[r²SCAN+rVV10] TiNb5SnTe (No. 25): volume = 18.1 Å3/atom
[DFT-r2SCAN] α-boron suboxide: calculated lowest direct bandgap = 2.12 eV
[DFT-r2SCAN] ZrWRe2N6 (No. 38), temperature: 300 (remark: without scattering by electrons): phonon thermal conductivity κph in the direction where it is highest, from the Boltzmann equation with r2SCAN at room temperature = 71.83 W/m·K, r2SCAN-BTE orientationally averaged lattice thermal conductivity at room temperature in the isotopically pure limit = 60.55 W/m·K, r2SCAN-BTE κl ∥ a at room temperature = 23.50 W/m·K, r2SCAN lattice thermal conductivity κL in the b direction at room temperature from the phonon Boltzmann equation = 71.83 W/m·K, c-axis phonon thermal conductivity κph at room temperature (Boltzmann transport equation, r²SCAN meta-GGA) = 71.18 W/m·K
[r²SCAN+rVV10] CdSb2 (Pna21): phonon thermal conductivity κph in the direction where it is highest, from the Boltzmann equation with r2SCAN at room temperature = 3.15 W/m·K
[DFT-r2SCAN] Li6MgHf4Ir4Sn5 (No. 82): mass per unit volume = 10.65 g/cm^3, decomposition energy (negative if stable) = 136 meV atom⁻¹, E_coh = 4.66 eV per atom
[r²SCAN+DMFT at 600 K with J = 0.95 eV and a fixed double counting, paramagnetic, with an assumed rate for phonons] Mn2PdAl2B2 (Cmmm), j: 0.95, double counting: fixed, bands: r2scan, kelvin: 600: DMFT resistivity in the paramagnetic state at 600 K = 136 μΩ·cm
[r²SCAN+rVV10] ordered Cd0.75Zn0.25S (No. 31): formation energy per atom = -0.83 eV per atom
[Boltzmann equation in the hybrid HSE06] Mg4CrS5 (Cc), temperature: 300 (remark: without scattering by spins): κl,avg (HSE06, T = 300 K) = 5.68 W/m·K, HSE06 Boltzmann-transport lattice thermal conductivity κl along the poorest-conducting direction at room temperature = 5.00 W/m·K, κL,max/κL,min at room temperature (HSE06, BTE) = 1.32
[DFT-HSE06] Th6Ni5Bi8 (No. 82), temperature: 300: κL,c (300 K, BTE, HSE06) = 3.43 W/m·K
[DFT-r2SCAN] Ag2ZnGeTe4 (No. 82), temperature: 300: phonon thermal conductivity κph in the direction where it is highest, from the Boltzmann equation with r2SCAN at room temperature = 1.47 W/m·K, r2SCAN-BTE orientationally averaged lattice thermal conductivity at room temperature in the isotopically pure limit = 1.48 W/m·K, 4-phonon to total scattering rate ratio for heat-carrying modes (phonon BTE, r2SCAN, 300 K) = 23.9 %, phonon MFP at 50% of cumulative κL at room temperature from the Boltzmann transport equation with r2SCAN = 75.5 nm, r2SCAN-BTE κl ∥ a at room temperature = 1.47 W/m·K, r2SCAN lattice thermal conductivity κL in the b direction at room temperature from the phonon Boltzmann equation = 1.47 W/m·K
[DFT-r2SCAN] NiSiSe (No. 29): optical dielectric constant calculated with r2SCAN = 23.85
[DFT-r2SCAN] HfZr2O3 (P-31m): volume = 12.6 Å3/atom
[DFT-r2SCAN] HgZnSe2 (I-42d): net magnetization = 0.00 μB/atom
[DFT-r2SCAN] SrCaV2O6 (Pmn21), wavelength: 633, thickness: 10: reflectance contrast between polarisations at 633 nm = 0 points, ⟨σ_abs⟩/V over the 400–700 nm band for a small sphere in H₂O = 2.2 μm² per μm³, ⟨σ_abs⟩/V over the 700–1350 nm band for a small sphere in H₂O = 21.4 μm² per μm³, mean imaginary relative permittivity ε″ due to interband transitions in the 800–2500 nm range = 1.2
[r²SCAN+rVV10] Na2SbAsSe4 (P1): net magnetization = 0.00 μB/atom
[DFT-r2SCAN] BaZrO3 (barium zirconate) (No. 221), (11-20) surface plane: E_surf = 1.32 J/m²
[DFT-HSE06] Ti3GeO8 (P-4m2): formation energy per atom = -2.80 eV per atom
[DFT-r2SCAN] YCdScO4 (No. 62): mass per unit volume = 5.88 g/cm^3, E_coh = 5.99 eV per atom
[DFT-r2SCAN] ThRuAsO (1 1 4) surface (No. 129): work function = 3.13 eV
[r²SCAN+U] CuMo2O7 (No. 13): mass per unit volume = 4.00 g/cm^3, decomposition energy (negative if stable) = 58 meV atom⁻¹
[DFT-HSE06] MgHfWO6 (No. 146): calculated lowest direct bandgap = 4.85 eV, calculated fundamental gap including spin–orbit effects = 4.67 eV
[optB86b-vdW] BeRe2O8 (beryllium perrhenate) (No. 164): formation energy per atom = -1.83 eV per atom
[DFT-HSE06] MnAlSi (No. 107): smallest vertical energy difference, up to 5 eV, between the electron band and the next band near the conduction band edge in HSE06 = 1.31 eV
[DFT-r2SCAN] Li3Ag4AuSi4P8 (P2): mass per unit volume = 4.64 g/cm^3, decomposition energy (negative if stable) = 22 meV atom⁻¹, E_coh = 3.57 eV per atom